First-principles data

1. NaNiO2 (space group P21/c): WC formation energy -1.31 eV/atom
2. F2IRb (space group No. 194): r2SCAN formation energy -2.05 eV/atom
3. Cu6PtZn (space group No. 123): optB88-vdW (remark: doubtful: it includes the strain energy of another functional's geometry) formation energy -0.10 eV/atom
4. Hf3Si4V (space group No. 47): PBEsol formation energy -0.44 eV/atom
5. Al2PtSr (space group No. 160): PBEsol formation energy -0.73 eV/atom
6. PbTeZr (space group No. 129): LDA (remark: doubtful: it includes the strain energy of another functional's geometry) formation energy -0.56 eV/atom
7. Y2SnC (space group R-3m): r2SCAN formation energy -0.71 eV/atom
8. tialite (aluminum titanate): r²SCAN+D3(BJ) formation energy -3.32 eV/atom [experiment: formation enthalpy -2625.5 kJ/mol (298 K)]
9. Cd3Hg2Se2Te3 (space group R3m): LDA formation energy -0.31 eV/atom
10. Al3Ga2Hf (space group No. 115): PBEsol formation energy -0.23 eV/atom
11. KLiO6Ta2 (space group No. 225): r2SCAN formation energy -2.85 eV/atom
12. Ga8NP7 (space group P-4m2): r²SCAN+D4 formation energy -0.47 eV/atom